First-principles data

We ran r2SCAN+rVV10 on NaI(110) with a SiO2(101) [P4_32_12] overlayer and found that its separation work is 1.18 J/m², its shortest distance across the interface is 2.10 Å and its interface dipole Δ is 2.25 eV. We ran r2SCAN+rVV10 on Ge(100) with a RbLuS2(0001) overlayer, lattice match 2 and found that its separation work is 0.398 J/m², its shortest distance across the interface is 3.54 Å and its interface dipole Δ is -3.33 eV. When Pnma P2O5(100) on F-43m GaAs(110) is calculated with r2SCAN+rVV10, the separation work is 0.176 J/m², the shortest distance across the interface is 2.33 Å and the interface dipole Δ is -0.193 eV. We ran r2SCAN+rVV10 on FeSn(0001) with a LaNi2(111) overlayer and found that its separation work is 3.39 J/m², its shortest distance across the interface is 2.63 Å and its ΔΦ (film relative to the substrate) is -1.38 eV. We ran r2SCAN+rVV10 on monoclinic HfO2(11-1) with a ScSi(010) overlayer (remark: this method failed a lab check: work of separation) and found that its separation work is 1.51 J/m². We ran r2SCAN+rVV10 on P6/mmm LaGa2(10-11) on Fddd TiSi2(010) and found that its separation work is 2.08 J/m², its shortest distance across the interface is 2.39 Å and its ΔΦ (film relative to the substrate) is -0.663 eV. We ran r2SCAN+rVV10 on BaSb2O6(11-20) with a TiN(100) overlayer (remark: this method failed a lab check: work of separation) and found that its separation work is 2.30 J/m². We ran r2SCAN+rVV10 on TaIr3(100) with a VN(100) overlayer and found that its separation work is 3.23 J/m², its shortest distance across the interface is 2.09 Å and its ΔΦ (film relative to the substrate) is -1.37 eV. When Cu(111) with a LaZn5(11-21) overlayer, lattice match 2 is calculated with r2SCAN+rVV10, the separation work is 2.63 J/m², the shortest distance across the interface is 2.31 Å and the ΔΦ (film relative to the substrate) is -1.03 eV. We ran r2SCAN+rVV10 on YPd3(111) with a NdB6(111) overlayer and found that its separation work is 3.65 J/m², its shortest distance across the interface is 2.27 Å and its ΔΦ (film relative to the substrate) is 0.00589 eV. When Immm Li2PdO2(001) on Ia-3 La2O3(110) is calculated with r2SCAN+rVV10, the separation work is 1.14 J/m², the shortest distance across the interface is 1.80 Å and the interface dipole Δ is 0.887 eV. We ran r2SCAN+rVV10 on BaAg2(011) with a Na(110) overlayer and found that its separation work is 0.617 J/m², its shortest distance across the interface is 3.04 Å and its ΔΦ (film relative to the substrate) is 0.674 eV. When P63mc ZnO(0001)B on P63/mmc MoSe2(0001), fit 2 is calculated with r2SCAN+rVV10, the separation work is 0.646 J/m² and the shortest distance across the interface is 2.75 Å. When CdTe(110) with a Li2AgSb(110) overlayer is calculated with r2SCAN+rVV10, the separation work is 0.960 J/m², the shortest distance across the interface is 2.79 Å and the interface dipole Δ is 0.115 eV. When RuSi(100) with a Ge(111) overlayer is calculated with r2SCAN+rVV10, the separation work is 2.40 J/m², the shortest distance across the interface is 2.40 Å and the interface dipole Δ is 0.159 eV. When Fm-3m PbS(111) on Cmc21 Cs2Se3(110) is calculated with r2SCAN+rVV10, the separation work is 0.368 J/m², the shortest distance across the interface is 3.07 Å and the interface dipole Δ is 0.528 eV.